First-principles data

compound & space group & theory & remark & result \\
\hline
C$_8$H$_5$NO$_4$ & Pna2$_1$ & HSE06 hybrid DFT & - & calculated VBM–CBM gap 3.89 eV \\
Ba$_2$HoRuO$_6$ & Fm$\bar{3}$m & r2SCAN meta-GGA & 4f levels left out & E$_{hull}$ 0.0 meV atom⁻¹; density ρ 7.31 g cm⁻³; net magnetic moment excluding 4f moments 0.00 μB per formula unit \\
ScAuGa & P$\bar{6}$m2 & r2SCAN meta-GGA & - & real part of the relative permittivity at 633 nm -0.33; imaginary permittivity ε″ at 633 nm 20 \\
YPt$_2$Al$_3$ & P6/mmm & r2SCAN meta-GGA & - & atomic volume 17.6 A^3/atom \\
hexagonal La$_2$O$_3$ & - & r2SCAN meta-GGA & - & electron effective mass 1.70 m₀ \\
Lu$_2$(CN$_2$)$_3$ & R$\bar{3}$c & r2SCAN meta-GGA & - & electric field gradient V$_{zz}$ at N 1.66 ×10²¹ V/m²; electric field gradient asymmetry η at the nitrogen nucleus 0.49; magnitude of e²qQ/h at the N site 0.820 MHz; highest-frequency N NQR line 0.716 MHz \\
LaPdAgZn & R3m & r2SCAN meta-GGA & - & K$_0$ 77 GPa \\
LaRh$_2$B$_2$C & I4/mmm & r2SCAN meta-GGA & - & plasma frequency ω$_p$ 4.45 eV; v$_F$,rms 5.54 ×10⁵ m/s; λ × ρ$_0$ 14.5 ×10⁻¹⁶ Ω m²; lowest plasma frequency ω$_p$ 3.60 eV; maximum plasma frequency 4.81 eV; ρλ product along the best axis 12.6 ×10⁻¹⁶ Ω m² \\